First-principles data

perovskite phase of BaTiO3, commensurate (001) film on SrRuO3, space group P4mm, indexed on the pseudocubic cell with a ≤ b | DFT-LDA (remark: the same calculation in PBEsol on the r2SCAN+rVV10 structure missed its lab check) | optical dielectric constant ε_opt (E ∥ a) 6.44 | b-axis optical permittivity 6.44 | high-frequency dielectric constant along c 5.62
Σ3 (110) twist grain boundary in fcc Cu | DFT (PBEsol) (remark: the same calculation in r2SCAN missed its lab check; a lower structure may exist) | specific grain boundary energy 0.820 J m-2
gaseous TeOF4⁺, doublet, cation of: tetrafluorooxotellurium | ωB97X-D3(BJ) | zero-point energy 0.335 eV | lowest vibrational frequency in the harmonic approximation 92 cm^-1 | highest harmonic vibrational frequency 800 cm^-1
wurtzite Al0.75Sc0.25N with Ca on 2.08% of the cation sites and Zr on 2.08% of the cation sites, stress-free, one quasi-random Al34Sc12ZrCaN48 cell | r²SCAN+rVV10 | ECN(Al) 4.0 | mean bond distance of Al to its bonded neighbours 1.904 Å | ECN(Sc) 4.0 | mean bond distance of Sc to its bonded neighbours 2.077 Å | ECN(Ca) 4.0 | mean bond distance of Ca to its bonded neighbours 2.236 Å